DFT-r2SCAN predicts that titanite-type NaO5PTi has a relative change in cell parameter a (%) for a relative volume change of 1% of 0.54, an axial strain εb (%) at a volume strain of 1% of 0.14 and a percentage lattice strain Δc/c at 1% volume dilatation of 0.44.